First-principles data

Calculations on MoO8Sr2W in I-4 with DFT (LDA) (remark: doubtful: it includes the strain energy of another functional's geometry) yield a mixing energy relative to SrWO4 and SrMoO4 in the I41/a structure of 0.211 meV/atom.